With r2SCAN, we obtain for an O atom (bonded to 1 Ga and 2 Zn; to 2 Ga and 2 Zn without the defect; 2.97 Å from the defect) at interstitial H (charge +1; as a hydroxyl; nearest metals In at 2.6 Å, Zn at 2.6 Å, In at 2.6 Å, Ga at 2.7 Å and Zn at 2.9 Å) in amorphous InGaZnO4 (cooled at 3 K/ps) (remark: not checked against measurements; a learned potential made the glass; includes a lasting rearrangement of the glass; without the cell's charged background, about 0.2 eV higher per unit of positive charge; with the core hole its sign may differ) an initial-state chemical shift of the O 1s binding energy from its mean in the defect-free film of -0.64 eV and a ΔE$_{B}$(O 1s, initial state) with respect to the same site in the defect-free cell of -0.79 eV.